{"compound": "FeMn", "space_group": "R-3m, No. 166", "method": "revTPSS", "remark": "not the ground state; doubtful: it includes the strain energy of another functional's geometry", "formation energy per atom [eV atom⁻¹]": 0.14}
{"compound": "BaAuSeF", "space_group": "P4/nmm", "method": "SevenNet-0 (machine-learned potential)", "formation energy per atom [eV atom⁻¹]": -1.89}